Computed values

compound  case  theory  remark  E_a from the adsorbed state [eV]  ΔE‡ measured from the infinitely separated reactants [eV]  backward reaction barrier [eV]
clean Si(001) 2×1  reaction SbH3(g) → SbH2* + H* (dissociative adsorption) at neighbouring atoms of two dimers in one row (bare Si and bare Si), surface cell area 2.36 nm²  HSE06-D3(BJ)//r²SCAN+rVV10  r2SCAN+rVV10 missed its lab check on barriers; a state with two lone dangling bonds may have a lower, spin-polarized form  0.09  -0.69  1.92